formula  method  remark  Allen–Feldman thermal conductivity κ_AF at 300 K [W m-1 K-1]  thermal diffusivity α at 300 K [mm²/s]
amorphous Si-C-H-O (19 at.% C, 16 at.% H and 7 at.% O, balance Si, ρ = 2.481 g/cm³)  r²SCAN+rVV10  a learned potential made the glass; this method failed its lab check; its conductivities tend to be low  0.756  0.394